RPBE//r2SCAN+rVV10 gives the reaction OH(surface) + HCl(g) → Cl(surface) + H2O(g) on Cl-substituted OH/Si(111) (one OH atop each outermost Si, 5.2 OH per nm² replaced) (1.15 nm² cell) (remark: r2SCAN+rVV10 missed its lab check on metals) a cumulative average reaction energy up to this coverage, starting from zero of -0.11 eV and a mean differential reaction energy over the coverage step from 2.6 per nm² to this coverage of -0.07 eV. rev-vdW-DF2//r2SCAN+rVV10 predicts that the reaction H(g) → H(surface) on 4H-SiC(000-1), with one H on each top C atom, after adsorbing 2.0 H per nm² (0.98 nm² cell) (remark: r2SCAN+rVV10 missed its lab check on metals; a rebuilt layer, which a real surface needn't reach; on the hexagonally stacked one of this polytype's two terraces) has a cumulative average reaction energy up to this coverage, starting from zero of -2.09 eV. r2SCAN+rVV10 predicts that the reaction H2O(g) → O(surface) + H2(g) on bare ZrN(100) following oxygen adsorption, 9.5 × 10¹⁴ cm⁻² O added (0.84 nm² cell) (remark: not checked against measurements; a rebuilt layer, which a real surface needn't reach; the slab may be too thin) has a cumulative average reaction energy up to this coverage, starting from zero of -1.74 eV. r2SCAN+rVV10 gives the reaction Cl(surface) + 1/2 F2(g) → F(surface) + 1/2 Cl2(g) on Cl-terminated Ge(100)-(2×1), one Cl per dimer atom, after substituting F for 4.7 Cl per nm² (1.28 nm² cell) (remark: this method missed its lab check on metals) a cumulative average reaction energy up to this coverage, starting from zero of -1.51 eV. r2SCAN+rVV10 gives the reaction Cl(g) → Cl(surface) on bare Rh(111) following chlorine adsorption, 12.1 × 10¹⁴ cm⁻² Cl added (0.75 nm² cell) (remark: this method missed its lab check; a rebuilt layer, which a real surface needn't reach; r2SCAN+rVV10's magnetism here may be an artefact) a cumulative average reaction energy up to this coverage, starting from zero of -2.91 eV. RPBE//r2SCAN+rVV10 gives the reaction HCl(g) → HCl(surface, split or whole) on GaN(0001) after 5.7 HCl per nm² adsorb on a surface having three Ga–OH and one Ga–H2O per four top-layer Ga atoms (1.05 nm² cell) (remark: not checked against measurements; a rebuilt layer, which a real surface needn't reach; the polar slab has an unscreened field; the starting surface has a lower form) a mean differential reaction energy over the coverage step from 3.8 per nm² to this coverage of -0.30 eV. (RPA+rSE)@PBEsol//r2SCAN+rVV10 predicts that the reaction HF(g) → HF(surface, split or whole) on initially clean α-Al2O3(1-102) surface after adsorption of 8.2 HF molecules per nm² (1.22 nm² cell) (remark: not checked against measurements) has a cumulative average reaction energy up to this coverage, starting from zero of -2.17 eV. HSE06//r2SCAN+rVV10 gives the reaction HF(g) → HF(surface, split or whole) on α-quartz SiO2(10-10) with 7.6 vicinal silanols per nm², after adsorbing 0.8 HF per nm² (1.31 nm² cell) (remark: not checked against measurements) a cumulative average reaction energy up to this coverage, starting from zero of -0.64 eV. r2SCAN+rVV10 predicts that the reaction H2O(g) → O(surface) + H2(g) on bare Ir(111) following oxygen adsorption, 7.9 × 10¹⁴ cm⁻² O added (0.76 nm² cell) (remark: this method missed its lab check) has a cumulative average reaction energy up to this coverage, starting from zero of 0.69 eV. RPBE//r2SCAN+rVV10 gives the reaction 1/2 Cl2(g) → Cl(surface) on initially bare GaAs(110), after adsorbing 4.4 Cl per nm² (1.35 nm² cell) (remark: r2SCAN+rVV10 missed its lab check on metals; a rebuilt layer, which a real surface needn't reach) a mean differential reaction energy over the coverage step from 3.0 per nm² to this coverage of -1.29 eV. (RPA+rSE)@PBEsol//r2SCAN+rVV10 gives the reaction O(surface) + H2S(g) → S(surface) + H2O(g) on initially bare tetragonal SrTiO3(001), SrO-ended, after replacing 0.8 O per nm² by S (1.21 nm² cell) (remark: not checked against measurements; rSE may overbind here) a cumulative average reaction energy up to this coverage, starting from zero of -1.04 eV. HSE06//r2SCAN+rVV10 predicts that the reaction HCl(g) → Cl(surface) + 1/2 H2(g) on Cl-covered diamond(100) at 19.8 Cl atoms/nm², starting from the clean (2×1) symmetric-dimer surface (1.01 nm² cell) (remark: r2SCAN+rVV10 missed its lab check on metals; a rebuilt layer, which a real surface needn't reach; r2SCAN+rVV10's magnetism here may be an artefact) has a cumulative average reaction energy up to this coverage, starting from zero of 0.53 eV.